When WNi5Al4 in P4/mmm (+3% biaxial strain in the (001) plane, other dimensions held) is calculated with PET-MAD-S 1.6 (machine-learned potential), the energy difference ΔE with respect to the unstrained lattice is 22.96 meV/atom and the ⟨σ_∥⟩ (tension positive) is 9.588 GPa.